RbGaGeBrCl5 (P1)
functional: HSE06
remark: doubtful: it includes the strain energy of another functional's geometry
energy of mixing from RbGaGeBr6 and RbGaGeCl6 in the P312 structure: -3.039 meV/atom

RbGaGeBr2Cl4 (C2)
functional: LDA
remark: doubtful: the cell and its end members may not have kept one structure
energy of mixing from RbGaGeBr6 and RbGaGeCl6 in the P312 structure: -3.136 meV/atom